First-principles data

formula & symmetry & system & functional & remark & result \\
\hline
Hf$_{2}$S$_{3}$Se & Pm, monoclinic & - & HSE06+D3(BJ) & - & theoretical widest gap near the Fermi level 1.575 eV; theoretical gap between filled and empty levels 1.575 eV \\
Sc5Fe & C2/m & (100) surface, 15.3 Å film & vdW-DF-C09 & doubtful: it includes the strain energy of another functional's geometry & surface energy 1.39 J/m² \\
Nb$_{2}$WTiO$_{8}$(100) surface & Cmmm, orthorhombic & t$_{film}$ = 10.2 Å & PBEsol & - & density of states within about 0.2 eV of the Fermi level 0.451 states/eV per atom \\
Sr3Ag2Zn2P4 & P-3m1 & neutral Ag vacancy, 33-atom cell & optPBE-vdW & - & density of states within about 0.4 eV of the Fermi level 0.099 states/eV per atom \\
cubic tripotassium bismuthide & - & point defect Cu$_\text{i}$ (q = 0), 32-atom host supercell & r2SCAN+rVV10 & doubtful: the moment doesn't fit the electron count, so bands are partly filled on this k-mesh & theoretical widest gap near the Fermi level 0.560 eV; theoretical gap between filled and empty levels 0.000 eV \\
Y2Pt6P & R-3m & (0001) surface, 5.7 Å film & PBEsol & - & theoretical band gap 0.00 eV \\
Zr$_{4}$FeNi & I422, tetragonal & point defect Cu$_\text{Ni}$, substituted fraction x = 1/4 & HSE06 & - & substitution energy 0.91 eV \\
Ti$_{6}$NbBi & Amm2, orthorhombic & - & vdW-DF3-opt2 & - & density of states within about 0.4 eV of the Fermi level 1.230 states/eV per atom \\
AuBi(110) surface & Fm$\bar{3}$m, cubic & t$_{film}$ = 18.6 Å & WC & - & work function 4.52 eV \\
NaYSSe(11$\bar{2}$0) surface & R3m, rhombohedral & t$_{film}$ = 8.0 Å & HISS & doubtful: it includes the strain energy of another functional's geometry & surface energy 0.82 J/m² \\
CrSbS3 & Pnma & (001) surface, 6.3 Å film & HSE06 & - & mean distance to the nearest neighbour 2.412 Å; distance between the film's outermost nuclei 5.613 Å; shortest distance between two atoms 2.344 Å \\
Li2TlI3 & P-4m2 & Cd substituting for Tl, 1 in 4 & r2SCAN & - & net spin moment of the cell 1 μB \\
Hg$_{2}$SnSiP$_{4}$ & I$\bar{4}$, tetragonal & point defect Te$_\text{P}$, substituted fraction x = 1/16 & PET-OMat-S (machine-learned potential) & - & substitution energy 0.29 eV \\
BaMg$_{2}$As$_{2}$(100) surface & I4/mmm, tetragonal & t$_{film}$ = 4.3 Å & LDA & - & theoretical smallest direct gap 1.117 eV \\
CoPd$_{2}$Ni$_{4}$ & R3m, rhombohedral & - & PBEsol & without LO-TO splitting & highest zone-center phonon 292 cm⁻¹ \\
LiBa$_{2}$Sr$_{2}$B$_{3}$N$_{6}$ & Fmmm, orthorhombic & - & AK13 & - & hole mass (harmonic mean over directions) 0.931 m_e \\